| compound | space group | system | functional | remark | result |
|---|---|---|---|---|---|
| the gas-phase dissociative ionization e⁻ + CuCp(N2) → Cu(N2) + Cp⁺ + 2 e⁻ | - | - | PBE0-D3(BJ)//ωB97X-D3(BJ) | not checked against measurements; a ligand is only loosely held, with no true bond | 0 K thermochemical threshold energy 11.55 eV |
| HfO2 | P2_1/c, monoclinic | baddeleyite phase, a < b < c, β = 100°, equibiaxial tensile strain in the (001) plane, relaxed along the plane normal | r²SCAN | - | mean in-plane true stress σ_∥ (biaxial ε = 0.8%) 3.52 GPa; mean in-plane true stress σ_∥ (biaxial ε = 2%) 8.51 GPa; mean in-plane true stress σ_∥ (biaxial ε = 4%) 15.9 GPa; mean in-plane true stress σ_∥ (biaxial ε = 5%) 18.7 GPa; mean in-plane true stress σ_∥ (biaxial ε = 5.5%) 20.0 GPa; mean in-plane true stress σ_∥ (biaxial ε = 5.7%) 20.2 GPa |
| (2×1)-reconstructed Si0.5Ge0.5(100) surface with every dimer atom capped by a single H, after adsorbing 1.6 × 10¹⁴ O atoms/cm² | - | reaction 1/2 O2(g) → O(surface), simulation cell with a 1.23 nm² cross-section parallel to the surface | HSE06//r2SCAN+rVV10 | r2SCAN+rVV10 missed its lab check on metals; a rebuilt layer, which a real surface needn't reach; one random arrangement of the alloy | mean energy change of the reaction on going from zero to this coverage -3.49 eV; average reaction energy from 0.8 per nm² to this coverage -3.56 eV |
| bare Si(001)-2×1 surface | - | reaction PH3(g) → PH2* + H* (dissociative adsorption) at neighbouring atoms of two dimers in one row (bare Si and bare Si), cell cross-section 2.36 nm² parallel to the surface | rev-vdW-DF2//r2SCAN+rVV10 | r2SCAN+rVV10 missed its lab check on barriers; the path was followed in a higher electronic state | activation barrier relative to the adsorbed state 0.41 eV; saddle-point energy relative to the separated reactants -0.73 eV; reverse barrier 1.11 eV |